Computed values

DFT (PBEsol) gives Li8Te3O (Pm-3m) (remark: doubtful: the cell and its end members may not have kept one structure) an energy of mixing ΔE$_{mix}$ (reference states: Li$_{2}$O and Li$_{2}$Te, both in space group Fm$\bar{3}$m) of 167.2 meV per atom.